First-principles data

The reaction Ge-H* + PH3 → Ge-PH2* + H2 on Si0.5Ge0.5(100)-(2×1), with one H on each dimer atom (1.22 nm² cell, gas at 10 Pa) was studied in transition-state theory on optB88-vdW//r2SCAN+rVV10 (remark: r2SCAN+rVV10 missed its lab check on sticking probabilities; one random arrangement of the alloy; with estimated vibrations), where its log10(net TOF / s⁻¹) at 150 °C, without competing reactions equals -18.7, its log10(net TOF / s⁻¹) at 250 °C, without competing reactions equals -14.9, its log10(net TOF / s⁻¹) at 350 °C, without competing reactions equals -12.3 and its log10(net TOF / s⁻¹) at 450 °C, without competing reactions equals -10.4.

N substituting for one Ni atom at a depth of 0.7 Å in Si-terminated NiSi<sub>2</sub>(111) (relaxed N position: off-site) was studied in BEEF-vdW on rescaled rev-vdW-DF2 geometries (remark: the same calculation in rev-vdW-DF2 missed its lab check on pure metals), where its substitutional formation energy E<sub>f</sub> (μ_N from gaseous NH<sub>3</sub> minus 3/2 H<sub>2</sub>, μ_Ni from ferromagnetic solid Ni) equals 2.60 eV.

gaseous GeI4 (name: germanium tetraiodide) was studied in ωB97M-V//ωB97X-D3(BJ), where its I 5p weight in the hole orbital created by vertical ionization equals 100 % and its hole-orbital RMS radius (vertical ionisation) equals 2.4 Å.

Within r2SCAN+rVV10, bilayer 1T-HfS<sub>2</sub> with antiparallel AbC–CbA stacking order (out-of-plane pressure of 4 GPa, stacking labeled bottom to top, anions in uppercase) (remark: not checked against measurements) is found to have a stacking energy (enthalpy) referenced to AbC AcB of 189.79 meV per unit cell and a van der Waals gap (distance between facing atomic planes) of 3.163 Å.